## Ir in #225, isolated 1.78 nm thick (111) slab, 8 atomic layers, with 7.8 O atoms/nm² adsorbed in an ordered layer on the top face
r2SCAN results
DOS at E_F per conductor atom: 1.04 states/(eV atom)